Calculated properties

Br-modified Al(111) (7.3 Br nm⁻² added to the bare surface), recoil ejection of AlBr2 from the surface, simulated at 0 K in a 0.83 nm² cell, one trajectory: AlBr2 (2 Al-Br bonds to the surface, Al 1.27 Å below the highest atom) kicked as a whole along the outward normal with 3.434 eV, the departing fragment being the kicked atoms plus any ligands held on them, less any that have broken away
functional: r2SCAN molecular dynamics
restoring force acting on the outgoing fragment, t = 31.23 fs: 2.12 eV/Å
restoring force acting on the outgoing fragment, t = 62.4 fs: 2.52 eV/Å
restoring force acting on the outgoing fragment, t = 113.05 fs: 2.09 eV/Å

fluorinated m-HfO2 (001) slab, 7.6 bridging F/nm², then 0.9/nm² O each exchanged for 2 F, recoil ejection of HfF from the surface, HfF launched outward along the surface normal with 16.03 eV, all its atoms at one velocity, 3 Hf-O and 3 Hf-F surface bonds, Hf 1.70 Å below the highest atom, 1.06 nm² cell at 0 K, single run, the outgoing fragment being the kicked atoms with any ligands still hanging on, minus any that broke away
functional: r2SCAN molecular dynamics
remark: may be off, as the trajectory didn't conserve energy well
restoring force acting on the outgoing fragment, t = 341.86 fs: -0.73 eV/Å
restoring force acting on the outgoing fragment, t = 380.86 fs: -0.25 eV/Å

wz-ZnO(10-10) surface, modified from bare by replacing O with 2 F (0.7 nm⁻²), recoil ejection of Zn from the surface, kick along the outward normal to the Zn atom, which has 2 Zn-O and 2 Zn-F bonds to the surface and lies 1.36 Å below the highest atom, 1.34 nm² cell at 0 K, one trajectory after a recoil of 9.324 eV, the departing fragment being the kicked atoms with any ligands that hung on them, less any that have broken away
functional: r2SCAN molecular dynamics
restoring force acting on the outgoing fragment, t = 117.8 fs: 1.74 eV/Å
restoring force acting on the outgoing fragment, t = 144.04 fs: 1.87 eV/Å